Simulation summary

crystal & symmetry & functional & result \\
\hline
Bi$_{2}$SnTe$_{3}$Y$_{6}$ & C2/m & r2SCAN+rVV10 & mean Bader charge (Y) 1.68 e; mean Bader charge (Sn) -2.06 e; mean Bader charge (Bi) -1.77 e; mean Bader charge (Te) -1.50 e \\
K$_{6}$O$_{23}$U$_{5}$V$_{2}$ & P2$_{1}$/c & DFT (r2SCAN) & mean Bader charge (K) 0.89 e; mean Bader charge (U) 3.03 e; mean Bader charge (V) 2.25 e; mean Bader charge (O) -1.09 e \\
RuScZr & Cmcm & DFT (r2SCAN) & mean Bader charge (Sc) 1.48 e; mean Bader charge (Zr) 0.49 e; mean Bader charge (Ru) -1.97 e \\
Nb4Mo2Al3C3 & C2/c & DFT (r2SCAN) & mean Bader charge (Nb) 1.09 e; mean Bader charge (Mo) 0.25 e; mean Bader charge (Al) 0.07 e; mean Bader charge (C) -1.70 e \\
Bi2MgTiO6 & R3 & DFT (r2SCAN) & mean Bader charge (Bi) 1.94 e; mean Bader charge (Mg) 1.76 e; mean Bader charge (Ti) 2.31 e; mean Bader charge (O) -1.33 e \\
Ba$_{3}$GdO$_{9}$Ru$_{2}$ & P6$_{3}$/mmc & DFT (r2SCAN) & mean Bader charge (Ba) 1.61 e; mean Bader charge (Gd) 2.10 e; mean Bader charge (Ru) 1.94 e; mean Bader charge (O) -1.20 e \\
Ca$_{3}$NSb & P6$_{3}$/mmc & DFT (r2SCAN) & mean Bader charge (Ca) 1.37 e; mean Bader charge (Sb) -2.15 e; mean Bader charge (N) -1.96 e \\
Mg$_{5}$PdSn & P4/mmm & DFT (r2SCAN) & mean Bader charge (Mg) 1.42 e; mean Bader charge (Pd) -4.07 e; mean Bader charge (Sn) -3.03 e \\
Ag$_{2}$BeSe$_{4}$Si & I-4 & DFT (r2SCAN) & mean Bader charge (Ag) 0.36 e; mean Bader charge (Be) 1.64 e; mean Bader charge (Si) 2.19 e; mean Bader charge (Se) -1.14 e \\
AlMg$_{4}$Sr$_{2}$Zn$_{3}$ & P-4m2 & DFT (r2SCAN) & mean Bader charge (Sr) 1.32 e; mean Bader charge (Mg) 1.20 e; mean Bader charge (Zn) -1.98 e; mean Bader charge (Al) -1.50 e \\
AgF$_{4}$In & Cmmm & DFT (r2SCAN) & mean Bader charge (Ag) 0.83 e; mean Bader charge (In) 2.18 e; mean Bader charge (F) -0.75 e \\
Ag$_{3}$AlIn$_{4}$Sr$_{2}$ & P-4m2 & DFT (r2SCAN) & mean Bader charge (Sr) 1.41 e; mean Bader charge (Ag) -0.72 e; mean Bader charge (In) -0.28 e; mean Bader charge (Al) 0.46 e \\
Mn$_{6}$ScSi$_{6}$ & P6/mmm & DFT (r2SCAN) & mean Bader charge (Sc) 1.58 e; mean Bader charge (Mn) 0.14 e; mean Bader charge (Si) -0.40 e \\
HfSe$_{6}$V$_{2}$ & C2/m & r2SCAN+rVV10 & mean Bader charge (Hf) 2.01 e; mean Bader charge (V) 1.41 e; mean Bader charge (Se) -0.81 e \\
CaMoO$_{6}$RaSr & F-43m & DFT (r2SCAN) & mean Bader charge (Ra) 1.63 e; mean Bader charge (Sr) 1.67 e; mean Bader charge (Ca) 1.56 e; mean Bader charge (Mo) 2.89 e; mean Bader charge (O) -1.29 e \\
Sr2PdBr & P21/m & r2SCAN+rVV10 & mean Bader charge (Sr) 1.32 e; mean Bader charge (Pd) -1.73 e; mean Bader charge (Br) -0.92 e \\
BiIrZr & F-43m & DFT (r2SCAN) & mean Bader charge (Zr) 1.68 e; mean Bader charge (Ir) -1.67 e; mean Bader charge (Bi) -0.01 e \\
GaMn$_{2}$Nb & Fm-3m & DFT (r2SCAN) & mean Bader charge (Mn) 0.09 e; mean Bader charge (Nb) 0.40 e; mean Bader charge (Ga) -0.57 e \\
FeRu$_{2}$Ta$_{3}$ & Cmmm & DFT (r2SCAN) & mean Bader charge (Ta) 1.05 e; mean Bader charge (Fe) -0.53 e; mean Bader charge (Ru) -1.30 e \\
Au$_{5}$FePd$_{6}$ & Cmmm & DFT (r2SCAN) & mean Bader charge (Fe) 0.94 e; mean Bader charge (Pd) -0.03 e; mean Bader charge (Au) -0.16 e \\
Ag$_{3}$LiSr$_{4}$ & Pmm2 & DFT (r2SCAN) & mean Bader charge (Li) 0.82 e; mean Bader charge (Sr) 1.20 e; mean Bader charge (Ag) -1.70 e \\
BiPd$_{9}$Zr$_{2}$ & P4/mmm & DFT (r2SCAN) & mean Bader charge (Zr) 1.82 e; mean Bader charge (Pd) -0.47 e; mean Bader charge (Bi) 0.55 e \\
Cl$_{2}$Cs$_{2}$I$_{4}$Ta & C2/m & r2SCAN+rVV10 & mean Bader charge (Cs) 0.83 e; mean Bader charge (Ta) 1.95 e; mean Bader charge (I) -0.58 e; mean Bader charge (Cl) -0.64 e \\
Ca3N2 & C2/m & DFT (r2SCAN) & mean Bader charge (Ca) 1.37 e; mean Bader charge (N) -2.06 e \\
Rb$_{3}$ScSe$_{6}$U$_{2}$ & C2/m & r2SCAN+rVV10 & mean Bader charge (Rb) 0.78 e; mean Bader charge (Sc) 1.80 e; mean Bader charge (U) 1.84 e; mean Bader charge (Se) -1.31 e \\
Ca3Pd5Al6 & Pmmn & DFT (r2SCAN) & mean Bader charge (Ca) 1.37 e; mean Bader charge (Pd) -2.34 e; mean Bader charge (Al) 1.26 e \\
Al$_{2}$B$_{2}$F$_{2}$O$_{6}$Sn & I4$_{1}$/amd & DFT (r2SCAN) & mean Bader charge (Al) 2.62 e; mean Bader charge (Sn) 1.44 e; mean Bader charge (B) 2.42 e; mean Bader charge (O) -1.62 e; mean Bader charge (F) -0.90 e \\
BaO$_{17}$V$_{10}$ & C2/c & r2SCAN+U & mean Bader charge (Ba) 1.64 e; mean Bader charge (V) 1.98 e; mean Bader charge (O) -1.26 e \\
Ca$_{4}$Ga$_{3}$Mg & P4/mmm & DFT (r2SCAN) & mean Bader charge (Ca) 1.28 e; mean Bader charge (Mg) -0.20 e; mean Bader charge (Ga) -1.63 e \\
Zn3Al4 & P6/mmm & DFT (r2SCAN) & mean Bader charge (Zn) -0.43 e; mean Bader charge (Al) 0.32 e \\
Cu$_{2}$Ga$_{9}$Sr$_{3}$ & Immm & DFT (r2SCAN) & mean Bader charge (Sr) 1.31 e; mean Bader charge (Cu) -0.27 e; mean Bader charge (Ga) -0.37 e \\
cubic double perovskite Ba$_{2}$GdO$_{6}$Ru & - & DFT (r2SCAN) & mean Bader charge (Ba) 1.59 e; mean Bader charge (Gd) 2.09 e; mean Bader charge (Ru) 2.15 e; mean Bader charge (O) -1.24 e \\